Computed values

monoclinic Al2GeSi (Cm, No. 8) | PET-MAD-S 1.6 (machine-learned potential) (remark: doubtful: the cell is unstable against strain in DFT) | polycrystalline shear modulus in the Voigt-Reuss-Hill approximation 33.20 GPa | isotropic Young's modulus in the Voigt–Reuss–Hill (VRH) scheme 87.65 GPa | Poisson's ratio (Voigt–Reuss–Hill average) 0.320 | vL (polycrystal) 5.806 km/s | vt (polycrystal) 2.988 km/s | Debye temperature ΘD from the average sound velocity 385.4 K
Rh3Al5 (P4mm) | PET-OMat-S (machine-learned potential) | polycrystalline shear modulus in the Voigt-Reuss-Hill approximation 38.10 GPa | isotropic Young's modulus in the Voigt–Reuss–Hill (VRH) scheme 103.4 GPa | C11 207.5 GPa | C12 58.79 GPa | C13 89.06 GPa | C33 193.2 GPa
monoclinic CaCd2Sb2 (C2/m, No. 12) | DFT (PBEsol) | polycrystalline shear modulus in the Voigt-Reuss-Hill approximation 19.99 GPa | isotropic Young's modulus in the Voigt–Reuss–Hill (VRH) scheme 52.27 GPa | maximum zone-centre vibrational frequency of the computational cell 168.7 1/cm | Poisson's ratio (Voigt–Reuss–Hill average) 0.307 | vL (polycrystal) 3.447 km/s | vt (polycrystal) 1.818 km/s
SrBi2O6 (P-31m) | r2SCAN meta-GGA | polycrystalline shear modulus in the Voigt-Reuss-Hill approximation 37.66 GPa | isotropic Young's modulus in the Voigt–Reuss–Hill (VRH) scheme 98.02 GPa | C11 179.6 GPa | C12 94.38 GPa | C13 48.84 GPa
tetragonal Ti2CuPb (P4/mmm, No. 123) | PET-OMat-S (machine-learned potential) | polycrystalline shear modulus in the Voigt-Reuss-Hill approximation 44.96 GPa | isotropic Young's modulus in the Voigt–Reuss–Hill (VRH) scheme 117.4 GPa | C11 135.2 GPa | C12 75.91 GPa | C13 83.49 GPa | C33 154.8 GPa
CaYLiS3 (C2/m) | SevenNet-l3i5 (machine-learned potential) | polycrystalline shear modulus in the Voigt-Reuss-Hill approximation 30.61 GPa | isotropic Young's modulus in the Voigt–Reuss–Hill (VRH) scheme 78.36 GPa | Poisson's ratio (Voigt–Reuss–Hill average) 0.280 | vL (polycrystal) 5.784 km/s | vt (polycrystal) 3.196 km/s | Debye temperature ΘD from the average sound velocity 381.7 K
monoclinic LiH3S2 (C2/m, No. 12) | rVV10 | polycrystalline shear modulus in the Voigt-Reuss-Hill approximation 3.90 GPa | isotropic Young's modulus in the Voigt–Reuss–Hill (VRH) scheme 10.65 GPa | maximum zone-centre vibrational frequency of the computational cell 2550 1/cm | Poisson's ratio (Voigt–Reuss–Hill average) 0.366
rhombohedral CdZn5Te6 (R3m, No. 160) | PET-OMat-S+D3(BJ) (machine-learned potential) | polycrystalline shear modulus in the Voigt-Reuss-Hill approximation 18.74 GPa | isotropic Young's modulus in the Voigt–Reuss–Hill (VRH) scheme 49.66 GPa | C11 73.88 GPa | C12 37.49 GPa | C13 28.99 GPa | C33 87.59 GPa
trigonal CdHg3Zn4Se8 (P3m1, No. 156) | DFT (PBEsol) | polycrystalline shear modulus in the Voigt-Reuss-Hill approximation 19.20 GPa | isotropic Young's modulus in the Voigt–Reuss–Hill (VRH) scheme 51.72 GPa | C11 79.75 GPa | C12 44.27 GPa | C13 39.63 GPa | C33 102.0 GPa
monoclinic lead zirconate titanate 50/50 (Pm, No. 6) | DFT (PBEsol) | polycrystalline shear modulus in the Voigt-Reuss-Hill approximation 26.10 GPa | isotropic Young's modulus in the Voigt–Reuss–Hill (VRH) scheme 63.85 GPa | maximum zone-centre vibrational frequency of the computational cell 776.6 1/cm | Poisson's ratio (Voigt–Reuss–Hill average) 0.223 | vL (polycrystal) 3.315 km/s | vt (polycrystal) 1.978 km/s [experiment: PbZr0.5Ti0.5O3 (alloy): shear modulus 30 GPa (ceramic, sample possibly porous)]
orthorhombic Fr2Cu2TiTe4 (C222, No. 21) | PET-MAD-S 1.6+D3(BJ) (machine-learned potential) | polycrystalline shear modulus in the Voigt-Reuss-Hill approximation 17.33 GPa | isotropic Young's modulus in the Voigt–Reuss–Hill (VRH) scheme 42.86 GPa | Poisson's ratio (Voigt–Reuss–Hill average) 0.237 | vL (polycrystal) 2.820 km/s | vt (polycrystal) 1.656 km/s | Debye temperature ΘD from the average sound velocity 170.3 K
tetragonal Al3P2As (I-4m2, No. 119) | PET-OMat-S (machine-learned potential) | polycrystalline shear modulus in the Voigt-Reuss-Hill approximation 44.28 GPa | isotropic Young's modulus in the Voigt–Reuss–Hill (VRH) scheme 111.5 GPa | C11 145.0 GPa | C12 30.30 GPa | C13 56.73 GPa | C33 116.7 GPa
hexagonal MgRh6Si4 (P-6m2, No. 187) | PET-MAD-S 1.6 (machine-learned potential) | polycrystalline shear modulus in the Voigt-Reuss-Hill approximation 67.12 GPa | isotropic Young's modulus in the Voigt–Reuss–Hill (VRH) scheme 180.4 GPa | C11 285.8 GPa | C12 140.9 GPa | C13 164.4 GPa | C33 227.7 GPa
rhombohedral ZnSiS3 (R-3, No. 148) | DFT (PBEsol) | polycrystalline shear modulus in the Voigt-Reuss-Hill approximation 21.76 GPa | isotropic Young's modulus in the Voigt–Reuss–Hill (VRH) scheme 56.29 GPa | C11 192.5 GPa | C12 72.63 GPa | C13 10.20 GPa
tetragonal Mg4Ag3Ga (P4/mmm, No. 123) | SevenNet-l3i5 (machine-learned potential) | polycrystalline shear modulus in the Voigt-Reuss-Hill approximation 11.94 GPa | isotropic Young's modulus in the Voigt–Reuss–Hill (VRH) scheme 33.50 GPa | C11 64.95 GPa | C12 55.57 GPa | C13 53.69 GPa | C33 62.13 GPa
CaLaNO (R3m) | PET-OMat-S (machine-learned potential) | polycrystalline shear modulus in the Voigt-Reuss-Hill approximation 55.07 GPa | isotropic Young's modulus in the Voigt–Reuss–Hill (VRH) scheme 139.5 GPa | C11 186.8 GPa | C12 66.53 GPa | C13 53.06 GPa | C33 177.6 GPa
monoclinic Cs2AcLaS4 (P2/m, No. 10) | DFT (PBEsol) | polycrystalline shear modulus in the Voigt-Reuss-Hill approximation 20.65 GPa | isotropic Young's modulus in the Voigt–Reuss–Hill (VRH) scheme 52.62 GPa | Poisson's ratio (Voigt–Reuss–Hill average) 0.274 | vL (polycrystal) 3.705 km/s | vt (polycrystal) 2.068 km/s | Debye temperature ΘD from the average sound velocity 214.4 K
B2 ScRu (Pm-3m) | PET-OMAD-S (machine-learned potential) | polycrystalline shear modulus in the Voigt-Reuss-Hill approximation 48.82 GPa | isotropic Young's modulus in the Voigt–Reuss–Hill (VRH) scheme 131.3 GPa | maximum zone-centre vibrational frequency of the computational cell 247.7 1/cm | Poisson's ratio (Voigt–Reuss–Hill average) 0.345 | vL (polycrystal) 5.188 km/s | vt (polycrystal) 2.525 km/s [experiment: Young's modulus 155 GPa (B2)]
MgRhZn (Pm) | PET-MAD-S 1.6 (machine-learned potential) (remark: doubtful) | polycrystalline shear modulus in the Voigt-Reuss-Hill approximation 37.57 GPa | isotropic Young's modulus in the Voigt–Reuss–Hill (VRH) scheme 101.5 GPa | Poisson's ratio (Voigt–Reuss–Hill average) 0.351 | vL (polycrystal) 4.759 km/s | vt (polycrystal) 2.283 km/s | Debye temperature ΘD from the average sound velocity 311.3 K
AgZnPO4 (I-4) | DFT (PBEsol) | polycrystalline shear modulus in the Voigt-Reuss-Hill approximation 17.57 GPa | isotropic Young's modulus in the Voigt–Reuss–Hill (VRH) scheme 49.19 GPa | C11 107.1 GPa | C12 65.94 GPa | C13 74.57 GPa
monoclinic RuAl5 (P2/m, No. 10) | PET-OMat-S (machine-learned potential) | polycrystalline shear modulus in the Voigt-Reuss-Hill approximation 57.43 GPa | isotropic Young's modulus in the Voigt–Reuss–Hill (VRH) scheme 147.1 GPa | Poisson's ratio (Voigt–Reuss–Hill average) 0.281 | vL (polycrystal) 6.636 km/s | vt (polycrystal) 3.664 km/s | Debye temperature ΘD from the average sound velocity 490.0 K
XA-type Mn2FeAl | HSE06 hybrid DFT (remark: doubtful) | polycrystalline shear modulus in the Voigt-Reuss-Hill approximation 47.59 GPa | isotropic Young's modulus in the Voigt–Reuss–Hill (VRH) scheme 120.9 GPa | C11 107.8 GPa | C12 77.29 GPa | C44 96.97 GPa | Poisson's ratio (Voigt–Reuss–Hill average) 0.270
monoclinic K2ThSnSeS3 (Pm, No. 6) | DFT (PBEsol) | polycrystalline shear modulus in the Voigt-Reuss-Hill approximation 21.88 GPa | isotropic Young's modulus in the Voigt–Reuss–Hill (VRH) scheme 55.13 GPa | maximum zone-centre vibrational frequency of the computational cell 275.2 1/cm | alloy formation enthalpy from the P2/m parent compounds K2ThSnSe4 and K2ThSnS4 9.416 meV atom⁻¹ | Poisson's ratio (Voigt–Reuss–Hill average) 0.260 | vL (polycrystal) 3.886 km/s
MgLu3O (Pm-3m) | DFT (PBEsol) | polycrystalline shear modulus in the Voigt-Reuss-Hill approximation 56.55 GPa | isotropic Young's modulus in the Voigt–Reuss–Hill (VRH) scheme 137.9 GPa | C11 149.9 GPa | C12 48.06 GPa | C44 60.67 GPa | Poisson's ratio (Voigt–Reuss–Hill average) 0.220